| Formula | Space group | Method | C11 [GPa] | C12 [GPa] | C13 [GPa] | C33 [GPa] | C44 [GPa] | C66 [GPa] |
|---|---|---|---|---|---|---|---|---|
| Ni4La2SbAs3 | P-4m2 | DFT (r2SCAN) | 173 | 86.2 | 90.2 | 184 | 59.0 | 47.6 |
| LaSc4Zn5 | P4/mmm | DFT (r2SCAN) | 99.9 | 53.7 | 61.4 | 108 | 57.3 | 69.3 |